DFT results

With optB86b-vdW, we obtain for hexagonal diamond Si [P63/mmc] (+4.5% biaxial strain in the (0001) plane, other dimensions held) a lowest zone-center optical phonon frequency (negative if imaginary) of 102.8 1/cm.